Computed values

## MgZnTe2 (Pna21)
DFT (PBEsol) results
enthalpy of formation: -0.60 eV/atom

## Zr₂Nb₃Fe (R3̄m)
PBEsol+DMFT results
largest screened d-shell local moment in the paramagnetic phase: 0.141 μ_B
highest instantaneous on-site magnetic moment of the d electrons: 1.829 μ_B
m*/m_band: 1.130

## La₂Rh₂Pd₄B (P4/mmm), point defect Pt_Pd (13-fold site), 1-in-16 replacement
HSE06 hybrid DFT results
ΔE_sub: -0.13 eV

## K₂TeI₂Br₂ (Fmmm)
r2SCAN meta-GGA results
enthalpy of formation: -1.27 eV/atom